Simulation summary

Crystal & Symmetry & Case & Theory & Result & observed \\
\hline
Sc4BSe3 & R-3m & - & DFT-r2SCAN & ρ 4.61 g/cm3; decomposition energy ΔEd (compound minus competing phases) 140 meV per atom; cohesive energy Ec 5.19 eV atom⁻¹; density of states at the Fermi level 0.55 per eV per atom & - \\
NaMo6Se8 & P1 & - & r2SCANh & ρ 6.38 g/cm3; decomposition energy ΔEd (compound minus competing phases) 27 meV per atom & - \\
FeNi5Al2 & Cmmm & - & DFT-r2SCAN & ρ 7.47 g/cm3; decomposition energy ΔEd (compound minus competing phases) 19 meV per atom; cohesive energy Ec 4.77 eV atom⁻¹; density of states at the Fermi level 0.43 per eV per atom & - \\
CuAsTe & C2/m & - & r2SCAN+rVV10 & ρ 5.98 g/cm3; decomposition energy ΔEd (compound minus competing phases) 95 meV per atom; cohesive energy Ec 3.18 eV atom⁻¹; density of states at the Fermi level 0.19 per eV per atom & - \\
Sr4Ca11AgO16 & I4/mmm & - & DFT-r2SCAN & ρ 4.09 g/cm3; decomposition energy ΔEd (compound minus competing phases) 69 meV per atom; cohesive energy Ec 5.36 eV atom⁻¹ & - \\
Hf2TcIn & P4/mmm & - & r2SCAN+rVV10 & ρ 12.35 g/cm3; decomposition energy ΔEd (compound minus competing phases) -12 meV per atom; cohesive energy Ec 6.13 eV atom⁻¹; density of states at the Fermi level 0.22 per eV per atom & - \\
YScO3 & Ibca & - & DFT-r2SCAN & ρ 4.51 g/cm3; decomposition energy ΔEd (compound minus competing phases) 38 meV per atom; cohesive energy Ec 7.16 eV atom⁻¹ & YScO3 (perovskite, Pnma): density = 4.931 g/cm³ (from unit-cell volume) \\
Th2Au3 & P4/mbm & - & DFT-r2SCAN & ρ 14.19 g/cm3; decomposition energy ΔEd (compound minus competing phases) 62 meV per atom; cohesive energy Ec 5.08 eV atom⁻¹; density of states at the Fermi level 0.81 per eV per atom & - \\
Hf6Pt7Al16 & Fm-3m & - & DFT-r2SCAN & ρ 10.22 g/cm3; decomposition energy ΔEd (compound minus competing phases) -45 meV per atom; cohesive energy Ec 5.62 eV atom⁻¹; density of states at the Fermi level 0.28 per eV per atom & - \\
CdZn23Ga24O24N24 & Cm & - & DFT-r2SCAN & ρ 5.89 g/cm3; decomposition energy ΔEd (compound minus competing phases) 84 meV per atom; cohesive energy Ec 4.05 eV atom⁻¹ & - \\
cubic SrVO3 & - & - & r2SCAN+U & ρ 5.45 g/cm3; density of states at the Fermi level 0.272 per eV per atom & - \\
LiMg26Se27 & Fm-3m & - & B3LYP & ρ 4.04 g/cm3; decomposition energy ΔEd (compound minus competing phases) 141 meV per atom & - \\
Fe3Co4Al & P4/mmm & - & DFT-r2SCAN & ρ 7.81 g/cm3; decomposition energy ΔEd (compound minus competing phases) -2 meV per atom; cohesive energy Ec 4.87 eV atom⁻¹; density of states at the Fermi level 0.18 per eV per atom & - \\
GeNb16V15O80 & Cm & - & DFT-r2SCAN & ρ 3.24 g/cm3; decomposition energy ΔEd (compound minus competing phases) 15 meV per atom; cohesive energy Ec 6.28 eV atom⁻¹; density of states at the Fermi level 0.15 per eV per atom & - \\
Ba16Mn7TiO32 & C2/m & - & r2SCAN+U & ρ 6.33 g/cm3; decomposition energy ΔEd (compound minus competing phases) 22 meV per atom & - \\
OsMo7Se16 & P1 & - & r2SCAN+rVV10 & ρ 7.10 g/cm3; decomposition energy ΔEd (compound minus competing phases) 70 meV per atom; cohesive energy Ec 4.54 eV atom⁻¹ & - \\
BiAsS3 & P212121 & - & r2SCAN+rVV10 & ρ 5.19 g/cm3; cohesive energy Ec 3.24 eV atom⁻¹ & - \\
ZrBe8Sn7As16 & I-4 & - & r2SCANh & ρ 5.13 g/cm3; decomposition energy ΔEd (compound minus competing phases) 51 meV per atom & - \\
Ba2GeSi3O10 & P2_1 & - & r2SCAN+rVV10 & ρ 4.05 g/cm3; decomposition energy ΔEd (compound minus competing phases) 23 meV per atom; cohesive energy Ec 6.19 eV atom⁻¹ & - \\
Ba2GeAs2 & P2_1/c & - & DFT-r2SCAN & ρ 5.19 g/cm3; decomposition energy ΔEd (compound minus competing phases) -16 meV per atom; cohesive energy Ec 3.84 eV atom⁻¹ & - \\
TaV2C2 & P-3m1 & spin-restricted & DFT-r2SCAN & ρ 9.12 g/cm3; cohesive energy Ec 7.04 eV atom⁻¹; density of states at the Fermi level 0.554 per eV per atom & - \\
spinel Mg2GeO4 & - & - & r2SCAN+U & ρ 4.39 g/cm3; decomposition energy ΔEd (compound minus competing phases) -18 meV per atom & density = 4.389 g/cm³ (spinel, single crystal, 298 K) \\
CdSiP2 & P-4m2 & - & DFT-r2SCAN & ρ 3.96 g/cm3; cohesive energy Ec 3.31 eV atom⁻¹ & CdSiP2 (chalcopyrite, I-42d): density = 4 g/cm³ \\
Cu2CdSiTe2S2 & C2 & - & DFT-r2SCAN & ρ 5.25 g/cm3; decomposition energy ΔEd (compound minus competing phases) 58 meV per atom; cohesive energy Ec 3.40 eV atom⁻¹ & - \\